Crystal & Case & Functional & Remark & ¹⁷O quadrupolar coupling constant C_Q [MHz] \\
\hline
low-density a-InGaZnO$_{4}$ (ρ = 5.53 g/cm³) & O atom (bonded to 3 In; 3.85 Å from the defect) at interstitial H (charge -1; as H on metal; nearest metals Ga at 1.6 Å, Zn at 1.7 Å, Ga at 3.1 Å, Ga at 3.1 Å and Ga at 3.1 Å) & LAK on r2SCAN geometries & such values missed their lab check; a learned potential made the glass; usually not the lowest form at this charge & 2.31 \\